Calculated properties

## the reaction Ru(C6H6)(chd)* → Ru(C6H6)* + chd* on Ru(10-15) precovered with 11.8 H per nm², 1.69 nm² cell, chd: 1,3-cyclohexadiene
rev-vdW-DF2 results
remark: this method missed its lab check on clean surfaces' barriers; an adsorbate's ring lies on the surface, and has nearly left its metal; DFT didn't follow the whole path
activation energy from the adsorbed reactant: 0.43 eV

## CH3CH2OH* → CH3CHOH* + H* on Mo(110) precovered with 3.6 PF3/nm², cell cross-section 1.12 nm^2
RPBE//rev-vdW-DF2 results
remark: not checked against measurements
ΔE of reaction with adsorbates at infinite separation: 0.28 eV

## α-cristobalite SiO2(101) with 4.9 single silanols per nm², band of the rock of CH3 bonded to C (mixed with the C-C stretch of CH3 bonded to C; rock of CH2 bonded to C and N; the 2nd highest in wavenumber of 7 such; 6 modes per cell) at the reacting site after the step O-H* + Hf(NEt2)4 → O-Hf(NEt2)3* + HNEt2, 1.6 nm² cell
GGA-PBEsol results
remark: such values missed their lab check in r2SCAN+rVV10; the product may have lower forms
intensity-weighted mean harmonic frequency: 1064 cm^-1

## gaseous Rh(PH2)(CO)2
ωB97X-D3(BJ) results
dipole moment μ: 1.12 D

## monoclinic ZrO2 in P21/c, No. 14, C_{O} center, 3-fold Zr-coordinated O site, mean distance 2.09 Å, total magnetic moment 0 μB for q = +4 and 1 μB for q = +3
HISS results
remark: it has rearranged away from the named sites
generalized coordinate change ΔQ, charge states +4/+3: 2.41 amu^½ Å
largest single-atom relaxation between charge states +4 and +3: 0.21 Å

## CH3F adsorbate on a Si/Ti-terminated (131) slab of C54-type TiSi2 (bulk axes a < b < c)
RPBE//rev-vdW-DF2 results
remark: the same calculation in rev-vdW-DF2 missed its lab check on binding energies
harmonic free energy of adsorption at 10 Pa and 200 °C: 0.75 eV
harmonic free energy of adsorption at 10 Pa and 300 °C: 0.96 eV
harmonic free energy of adsorption at 10 Pa and 400 °C: 1.17 eV

## CH3CHCH3_ads → CH3CCH3_ads + H_ads on aluminum-terminated NiAl(100)
RPBE//rev-vdW-DF2 results
remark: not checked against measurements
ΔE of reaction with adsorbates at infinite separation: 0.13 eV

## vapor-phase conversion of RuCl2(CO)2 into Ru(NH2)2Cl2(CO)2 via N2H4 oxidative addition
PBE0-D3(BJ)//ωB97X-D3(BJ) results
remark: the same calculation in ωB97M-V missed its lab check on transition metals' reaction enthalpies
ΔH of reaction at 298 K: -70.5 kJ mol⁻¹

## CH2CH(CH2)NC(CH2)NC(CH2)CH2/NiSi(010) (Ni/Si-terminated, axis convention b < a < c)
rev-vdW-DF2 results
net Bader charge of the adsorbate: -2.79 e
Δφ on adsorption at 1.73 nm² per adsorbate: -0.61 eV
top harmonic vibrational frequency of the adsorbed species: 3158 cm^-1

## reaction TiCpCl3* + H* → TiCpCl2* + HCl* on Al-terminated Al3Ti(110) precovered with 17.1 H per nm², cell cross-section 1.4 nm^2
optB88-vdW//rev-vdW-DF2 results
remark: the same calculation in rev-vdW-DF2 missed its lab check on clean surfaces' barriers; the layer rearranges into a higher form than its reference, and a lower one may exist; the search may have missed a lower arrangement of the layer
activation energy E_a (reference: reactants adsorbed separately): 2.28 eV

## NbB2 in P6/mmm, No. 191, Mn_{B} center
r²SCAN results
QTAIM atomic charge q(Mn): -0.41 e
local magnetic moment on Mn: 0 μB
trace of the relaxation volume tensor: 8.0 Å^3
shortest manganese-boron distance: 1.91 Å

## Zn4SeS3 in P-43m, No. 215, Nb_{Zn} center, ordered phase of the alloy
DD-RSH-CAM results
nearest-neighbour Nb–S distance, charge state +3: 2.28 Å
Nb displacement from the ideal lattice site, charge state +3: 0.01 Å
nearest-neighbour Nb–S distance, charge state +2: 2.33 Å
Nb displacement from the ideal lattice site, charge state +2: 0.05 Å
nearest-neighbour Nb–S distance, charge state +1: 2.42 Å
Nb displacement from the ideal lattice site, charge state +1: 0.05 Å

## CuAl2 in I4/mcm, randomly placed interstitial F atoms, 2.9 per 100 lattice sites
GGA-PBEsol results
RMS atomic displacement from lattice sites: 0.12 Å
ε₁,max over all cells, relative to the perfect crystal at equal volume, ±2 points: 1.6 %
average interstitial–Al coordination number: 2

## amorphous InGaZnO_x (In/Ga/Zn molar ratio 1/1/2), Zn atom (bonded to 3 O and 1 H; to 4 O without the defect; 1.92 Å from the defect) at an O vacancy holding one H (charge +1; as H on metal; the missing O was bonded to 2 Ga and 1 Zn; nearest metals Ga at 1.8 Å, Zn at 2.2 Å, Ga at 2.9 Å, Zn at 3.1 Å and Zn at 3.2 Å)
HSE06 on r²SCAN geometries results
remark: such values missed their lab check; a learned potential made the glass; includes a lasting rearrangement of the glass; the sign means little, as η is near 1
⁶⁷Zn quadrupole coupling constant (C_Q): 27.9 MHz

## Al2Ca in Fd-3m, No. 227, nearest-neighbor O_{i}–V_{Ca} pair
r²SCAN results
remark: not checked against measurements
defect formation energy relative to the lowest-energy O site at the Al-rich limit where a native defect becomes spontaneous: 0.46 eV
defect formation energy relative to the lowest-energy O site at the Ca-rich limit where a native defect becomes spontaneous: 2.74 eV
relative formation energy of O (most stable site = 0) at chemical potentials midway between the two limits: 1.60 eV

## zinc-blende GaAs in F-43m, Sn on Ga's site next to a vacancy of Ga, net spin 1 μB at charge -1 and 0 μB at charge -2
HISS results
generalized coordinate change ΔQ, charge states -1/-2: 3.80 amu^½ Å
largest single-atom relaxation between charge states -1 and -2: 0.30 Å

## interstitial H near the interface of ZrO2/SiO2 on Si(001), d = 0.3 Å into a-SiO2 from the lower Si(001) interface (#4), bound to 1 O (q = +1) and to 1 Si (q = -1)
r²SCAN results
remark: one site in one model; one charge is only metastable; its depth differs with its charge; the same calculation in HSE06 missed its lab check
Fermi energy relative to the Si VBM at which charge states +1 and 0 are equally stable: 0.80 eV
Fermi energy relative to the Si VBM at which charge states 0 and -1 are equally stable: -0.38 eV

## non-crystalline Ti36Si54C10, simulated melt quench, clamped nuclei
PBEsol + Kubo-Greenwood results
remark: the same calculation in r2SCAN missed its lab check on glasses; glasses richer in Si come out far too low; some light atoms bonded to each other; a learned potential made the glass
zero-temperature resistivity: 182 μΩ-cm

## hydroxylated monoclinic HfO2(001) surface (7.6 bridging OH/nm²), surface Hf atom (bonded to 6 O, and to O of the adsorbate; 1.0 Å below the adsorbate-free surface's top heavy atom) beside the adsorbed product of the step O-H* + O-MoO2Cl* → (O)2MoO2* + HCl (earlier: MoO2Cl2 binds at O-H and loses Cl as HCl), surface coverage 0.95 nm⁻²
r²SCAN+rVV10 results
remark: the product may have lower forms
minimum Hf–O bond length: 1.97 Å
maximum Hf–O bond length: 2.29 Å
Hf(surface)-O(adsorbate) bond distance: 2.17 Å

## OH/H-terminated Si(100)-(2×1) (one of each per dimer, all OH on the same side of the dimer row), band of the C-C stretch of CH3 bonded to C (mixed with the rock of CH3 bonded to C; the higher in wavenumber of 2 such; 2 modes per cell) at the reacting site after the step O-H* + Hf(NEtMe)4 → O-Hf(NEtMe)3* + HNEtMe, supercell cross-section 1.2 nm²
rev-vdW-DF2 results
remark: the product may have lower forms
intensity-weighted mean harmonic frequency: 1045 cm^-1

## InGaZnO4 (amorphous, surface OH: 6.9 nm⁻²), band of the bend of OH bonded to two Zn (the lower in wavenumber of 2 such; one mode per cell) at the reacting site after the step O-H* + Si(OEt)4 → O-Si(OEt)3* + EtOH, supercell cross-section 1.2 nm²
r²SCAN+rVV10 results
remark: not checked against measurements; one small patch, and a learned potential made the glass; the product may have lower forms
IR intensity per cell from the dynamic dipole normal to the surface: 7.7 km/mol

## Ir(CH2CHCH2)(CO)3(a) → Ir(CH2CHCH)(CO)3(a) + H(a) on the Ir(111) facet
harmonic transition-state theory on r²SCAN+rVV10//rev-vdW-DF2 results
remark: the same calculation in rev-vdW-DF2 missed its lab check on barriers; the barrier may be far too high, as the path may not begin at the reactant's lowest pose; it probably has a faster way to split
log10 of the reverse rate constant in s⁻¹ at 300 °C, per site at unit coverages: 7.4
common logarithm of the reaction probability per molecule striking the surface from the gas at 300 °C: 0.0

## the reaction Al(CH3)3* → Al(CH3)2* + CH3* on Al/Sc-terminated Al3Sc(111) precovered with 5.2 I per nm², 1.16 nm² cell
RPBE//rev-vdW-DF2 results
remark: the layer rearranges into a higher form than its reference, and a lower one may exist
E_a of the reverse step, with the products adsorbed apart as the reference: 0.89 eV
energy of the activated complex relative to the reactant in the gas phase: 1.54 eV

## the aqueous cleavage of the Si-O bond of SiF3-OSn(OH)3 (a cluster model of a silicate of Sn) by water, 3 further explicit waters, in pure water, associative path
ωB97M-V/SMD//B3LYP-D4 results
remark: this method missed its lab check; no saddle was found, so a constrained structure stands in for it; includes the metal's uptake of water; the metal may hold too few waters; forms with a further bridge, which can be much lower, were left out
ΔG‡ of TS4 (Si–O bond scission) measured from the separated reactants at 25 °C: -19.0 kJ mol⁻¹